First-principles data

Q: What does r²SCAN+rVV10 give for SnNbS2Se2 (P3m1)?
A: The mean density of states in a window of roughly ±0.2 eV centred on EF is 0.519 states/eV per atom.

Task: estimate the DFT (LDA) result for Ba3Al2Si2 (Immm).
Answer: mean density of states in a window of roughly ±0.2 eV centred on EF 0.562 states/eV per atom

Task: estimate the DFT-PBEsol result for ordered Si0.5Sn0.5 (Pm-3m).
Answer: mean density of states in a window of roughly ±0.2 eV centred on EF 0.553 states/eV per atom and average electron speed at the Fermi level 13.17 10⁵ m/s

Q: What does revPBE give for YBaCuFeO5 (P4mm)?
A: The mean density of states in a window of roughly ±0.2 eV centred on EF is 0.236 states/eV per atom, the spin polarization near the Fermi level is -9.09 % and the highest spin magnetic moment among all atomic sites is 3.094 Bohr magnetons.

Q: What does DFT-PBEsol give for ordered PtGe0.5Si0.5 (Pmma) (remark: doubtful)?
A: The mean density of states in a window of roughly ±0.2 eV centred on EF is 0.168 states/eV per atom.

Q: What does DFT-PBE give for rock-salt LaAs (Fm-3m) (at 2 GPa) (remark: doubtful)?
A: The mean density of states in a window of roughly ±0.2 eV centred on EF is 0.102 states/eV per atom.

Task: estimate the DFT-PBEsol result for MnFe3 (C2/m) (+1.5% uniaxial strain along [100]).
Answer: mean density of states in a window of roughly ±0.2 eV centred on EF 1.609 states/eV per atom and average electron speed at the Fermi level 2.933 10⁵ m/s

Q: What does DFT-r2SCAN give for WReS4 (P-6m2)?
A: The mean density of states in a window of roughly ±0.2 eV centred on EF is 0.581 states/eV per atom.

Task: estimate the DFT-PBE result for PdNiIn2 (P21/m).
Answer: mean density of states in a window of roughly ±0.2 eV centred on EF 0.466 states/eV per atom

Q: What does PBE+D3(BJ) give for PtP2 (P-3m1)?
A: The mean density of states in a window of roughly ±0.2 eV centred on EF is 0.349 states/eV per atom.

Task: estimate the DFT-PBE result for CuMnS2 (R-3m) (on the lattice of CuMnSe2).
Answer: mean density of states in a window of roughly ±0.2 eV centred on EF 0.340 states/eV per atom, average electron speed at the Fermi level 5.288 10⁵ m/s, spin polarization near the Fermi level 99.18 % and highest spin magnetic moment among all atomic sites 4.033 Bohr magnetons

Task: estimate the WC result for Na2ZnGe (Cmcm) (sheared by +3.6% between the [010] and [100] axes) (remark: doubtful).
Answer: mean density of states in a window of roughly ±0.2 eV centred on EF 0.088 states/eV per atom